DFT results

Q: What does r2SCAN+rVV10 give for SiMe3(OMe) adsorbed on bare cubic TaN(100), distorted (coverage 0.65 per nm², intact) (remark: the thin slab distorts; the surface is metastable, as it has a lower form; at best metastable, as a reacted form is lower in r2SCAN+rVV10)?
A: The d_min(O_ads-Ta_surf) is 2.31 Å, the largest Si-O bond length change upon adsorption is 0.056 Å and the largest C-O bond length change upon adsorption is 0.036 Å.

Task: estimate the r2SCAN+rVV10 result for OH adsorbed on bare Ta(110) (coverage 0.81 per nm², intact) (remark: at best metastable, as a reacted form is lower in r2SCAN+rVV10).
Answer: d_min(O_ads-Ta_surf) 2.19 Å and largest O-H bond length change upon adsorption -0.008 Å